Task: estimate the SevenNet-0 (machine-learned potential) result for Ga substituting for Pt in PtPdCuSn (I-4m2) (1 in 8).
Answer: substitution energy 0.61 eV

Q: What does MACE-MPA-0 (machine-learned potential) give for S substituting for C (site 3 of 3) in TaNb5C6 (P-3m1) (1 in 24)?
A: The substitution energy is 0.57 eV.